crystal & space group & case & theory & lowest optical phonon at the zone centre (negative if imaginary) [cm⁻¹] \\
\hline
Pb$_2$SnS$_2$Se & Imm2 & - & MACE-MPA-0 (machine-learned potential) & -99.08 \\
La$_2$CdSiO$_6$ & P4/mmm & - & MACE-MPA-0 (machine-learned potential) & -391.3 \\
θ-CuGa$_2$ & - & +4.5% (001) biaxial strain, out-of-plane dimension fixed & r2SCAN & 82.31 \\
ZrN & P63/mmc & - & CHGNet 0.3.0 (machine-learned potential) & 114.8 \\